orthorhombic SrAuSi2 (No. 63) by r²SCAN → mass per unit volume 6.692 g/cc, avg. NN distance r_NN 2.689 Å, a-axis length 4.518 Å, unit-cell edge length b 17.91 Å, c-axis lattice parameter 4.180 Å, average distance from the Au site to its 5 nearest neighbors 2.552 Å
monoclinic Mg2PbGeO4 (No. 8) by r²SCAN → mass per unit volume 6.146 g/cc, avg. NN distance r_NN 2.041 Å, a-axis length 4.427 Å, unit-cell edge length b 4.333 Å, c-axis lattice parameter 11.06 Å, cell angle beta (conventional cell) 90.75 deg